First-principles data

Q: What does SevenNet-0 (machine-learned potential) give for monoclinic WP2 (C2/m) (under biaxial strain of -0.5% in the (010) plane)?
A: The strain energy is 0.576 meV/atom and the avg. in-plane stress (+ = tension) is -1.202 GPa.

Task: estimate the PBEsol result for ScInN2 (P-3m1).
Answer: theoretical energy gap 0.63 eV

Q: What does MACE-MPA-0 (machine-learned potential) give for Ni2Ge (P63/mmc)?
A: The average volume per atom is 11.9 Å³/atom.

Q: What does SevenNet-l3i5 (machine-learned potential) give for Mg2InAl3O8 (R-3m) (-4.5% biaxial strain in the (10-10) plane)?
A: The average volume per atom is 10.1 Å³/atom.